Simulation summary

## Σ = 5 (670)/(9-20) asymmetrical tilt boundary about [001] in face-centred cubic Al
r²SCAN results
remark: not checked against measurements
W_sep (to plain, relaxed crystal faces): 1.58 J/m²
work of separation of the perfect crystal along the grain boundary planes: 2.27 J/m²

## Σ99 (557)[1-10] symmetric tilt grain boundary in rock-salt MgO
r²SCAN results
remark: not checked against measurements
W_sep (to plain, relaxed crystal faces): 5.80 J/m²
work of separation of the perfect crystal along the grain boundary planes: 8.19 J/m²